First-principles data

Calculations on the (Mg_{Al} + Va_{Al}) complex in rhombohedral LAO (energetically preferred configuration in each charge state) with r2SCAN (remark: rough, as the host's stress is far from linear; the pair may not be bound; not checked against measurements) yield a rate of change with pressure of E_T − E_V for the (-2/-4) level of 15 meV/GPa and a d[E_C − ε(-2/-4)]/dP of -21 meV/GPa.